Simulation summary

amorphous HfO2 bearing 6.7 OH groups per square nanometer, surface Hf atom (bonded to 6 O, and to N of the adsorbate; 3.2 Å below the adsorbate-free surface's top heavy atom) beside intact adsorbed SiH3(NEt2), at a coverage of 0.84/nm² by r2SCAN ΔSCF on r2SCAN+rVV10 geometries (remark: its lab check passed, but had no case like this; one small patch, and a learned potential made the glass; its calibration, in a metal, may not carry over; less sure for a transition metal in a compound) -> Hf 4f7/2 binding energy (referenced to the vacuum level of the adsorbate-free surface, calibrated to one measured line) 20.84 eV